DFT results

rev-vdW-DF2 run on C6H8 (1,3-cyclohexadiene) adlayer on Ru(10-11), 0.93 nm² cell, chd: 1,3-cyclohexadiene (remark: not checked against measurements) finished: mean adsorption energy per adsorbate (negative if bound) (2.2 per nm²) = -2.46 eV, mean adsorption energy per adsorbate (negative if bound) (3.2 per nm²) = -2.18 eV
r2SCAN+rVV10//rev-vdW-DF2 run on adlayer of CO on the Si termination of C54-structured TiSi2(111), A = 1.36 nm² (remark: not checked against measurements) finished: mean adsorption energy per adsorbate (negative if bound) (0.7 per nm²) = -1.37 eV, mean adsorption energy per adsorbate (negative if bound) (2.2 per nm²) = -1.33 eV, mean adsorption energy per adsorbate (negative if bound) (4.4 per nm²) = -1.23 eV, mean adsorption energy per adsorbate (negative if bound) (6.6 per nm²) = -0.99 eV
optB88-vdW//rev-vdW-DF2 run on CH3/Rh(111), A = 1.01 nm² finished: mean adsorption energy per adsorbate (negative if bound) (9.9 per nm²) = -1.74 eV
rev-vdW-DF2 run on adlayer of tmeda on Al/Co-terminated CoAl(110), 1.6 nm² cell, tmeda: tetramethylethylenediamine (remark: not checked against measurements) finished: mean adsorption energy per adsorbate (negative if bound) (0.6 per nm²) = -1.45 eV, mean adsorption energy per adsorbate (negative if bound) (1.3 per nm²) = -1.32 eV, mean adsorption energy per adsorbate (negative if bound) (1.9 per nm²) = -1.06 eV
rev-vdW-DF2 run on an adlayer of CO on Ir(111), 1.03 nm² cell finished: mean adsorption energy per adsorbate (negative if bound) (1.0 per nm²) = -2.18 eV, mean adsorption energy per adsorbate (negative if bound) (3.9 per nm²) = -2.17 eV, mean adsorption energy per adsorbate (negative if bound) (5.8 per nm²) = -2.11 eV, mean adsorption energy per adsorbate (negative if bound) (7.8 per nm²) = -2.04 eV, mean adsorption energy per adsorbate (negative if bound) (9.7 per nm²) = -1.94 eV, mean adsorption energy per adsorbate (negative if bound) (11.6 per nm²) = -1.81 eV
optB88-vdW//rev-vdW-DF2 run on an adlayer of PF3 on Ni/Si-terminated NiSi(010) (axes b < a < c), 1.16 nm² cell (remark: not checked against measurements) finished: mean adsorption energy per adsorbate (negative if bound) (0.9 per nm²) = -1.04 eV, mean adsorption energy per adsorbate (negative if bound) (1.7 per nm²) = -1.06 eV, mean adsorption energy per adsorbate (negative if bound) (2.6 per nm²) = -1.08 eV, mean adsorption energy per adsorbate (negative if bound) (3.5 per nm²) = -1.05 eV, mean adsorption energy per adsorbate (negative if bound) (6.1 per nm²) = -0.80 eV
RPBE//rev-vdW-DF2 run on adlayer of CO on the Al termination of Al3Ta(110), A = 1.4 nm² (remark: not checked against measurements) finished: mean adsorption energy per adsorbate (negative if bound) (12.9 per nm²) = -0.15 eV
RPBE//rev-vdW-DF2 run on an adlayer of AlCl on Mo(110), 1.12 nm² cell (remark: not checked against measurements; at best metastable in rev-vdW-DF2; lies above a mixture of thinner and denser layers in rev-vdW-DF2) finished: mean adsorption energy per adsorbate (negative if bound) (5.3 per nm²) = -2.43 eV
RPBE//rev-vdW-DF2 run on adlayer of tmeda on Ni(111), 1.32 nm² cell, tmeda: tetramethylethylenediamine (remark: not checked against measurements) finished: mean adsorption energy per adsorbate (negative if bound) (0.8 per nm²) = 0.36 eV, mean adsorption energy per adsorbate (negative if bound) (1.5 per nm²) = 0.52 eV, mean adsorption energy per adsorbate (negative if bound) (2.3 per nm²) = 0.66 eV, mean adsorption energy per adsorbate (negative if bound) (3.0 per nm²) = 0.65 eV
optB88-vdW//rev-vdW-DF2 run on adlayer of CH3 on silicon-terminated RhSi (011) of MnP prototype (lattice constants b < a < c), A = 1.58 nm² (remark: not checked against measurements; the surface itself rearranges; at best metastable in rev-vdW-DF2; a forced packing, past saturation) finished: mean adsorption energy per adsorbate (negative if bound) (12.6 per nm²) = -1.39 eV
r2SCAN+rVV10//rev-vdW-DF2 run on an adlayer of atomic Zn on Cu(111), 0.9 nm² cell (remark: not checked against measurements; lies above a mixture of thinner and denser layers in rev-vdW-DF2) finished: mean adsorption energy per adsorbate (negative if bound) (4.4 per nm²) = -1.74 eV, mean adsorption energy per adsorbate (negative if bound) (6.7 per nm²) = -1.77 eV, mean adsorption energy per adsorbate (negative if bound) (8.9 per nm²) = -1.83 eV, mean adsorption energy per adsorbate (negative if bound) (11.1 per nm²) = -1.85 eV, mean adsorption energy per adsorbate (negative if bound) (13.3 per nm²) = -1.93 eV, mean adsorption energy per adsorbate (negative if bound) (15.5 per nm²) = -1.99 eV
rev-vdW-DF2 run on NO-covered Si-terminated (10-11) surface of hexagonal MoSi2, A = 1.07 nm² (remark: not checked against measurements; the surface itself rearranges; at best metastable in rev-vdW-DF2; a structure isn't fully relaxed) finished: mean adsorption energy per adsorbate (negative if bound) (10.3 per nm²) = -1.71 eV
RPBE//rev-vdW-DF2 run on NO* on Co/Si-terminated CoSi2(110), A = 1.21 nm² (remark: not checked against measurements; a forced packing, past saturation) finished: mean adsorption energy per adsorbate (negative if bound) (12.4 per nm²) = -1.00 eV
r2SCAN+rVV10//rev-vdW-DF2 run on adlayer of AlF on the Al termination of Al3Ti(110), A = 1.4 nm² (remark: not checked against measurements) finished: mean adsorption energy per adsorbate (negative if bound) (0.7 per nm²) = -2.32 eV, mean adsorption energy per adsorbate (negative if bound) (2.1 per nm²) = -2.41 eV, mean adsorption energy per adsorbate (negative if bound) (6.4 per nm²) = -2.42 eV, mean adsorption energy per adsorbate (negative if bound) (8.6 per nm²) = -2.44 eV
optB88-vdW//rev-vdW-DF2 run on layer of PF3 adsorbed on the (001) face of beta-Mo2N terminated by both molybdenum and nitrogen, A = 1.08 nm² (remark: not checked against measurements; at best metastable in rev-vdW-DF2) finished: mean adsorption energy per adsorbate (negative if bound) (0.9 per nm²) = -1.46 eV, mean adsorption energy per adsorbate (negative if bound) (3.7 per nm²) = -1.47 eV, mean adsorption energy per adsorbate (negative if bound) (4.6 per nm²) = -1.43 eV
RPBE//rev-vdW-DF2 run on C2H4* on Si-terminated IrSi(011) (axis setting b < a < c), A = 1.57 nm² (remark: not checked against measurements; lies above a mixture of thinner and denser layers in rev-vdW-DF2) finished: mean adsorption energy per adsorbate (negative if bound) (1.9 per nm²) = -0.48 eV, mean adsorption energy per adsorbate (negative if bound) (2.5 per nm²) = -0.49 eV, mean adsorption energy per adsorbate (negative if bound) (3.8 per nm²) = -0.47 eV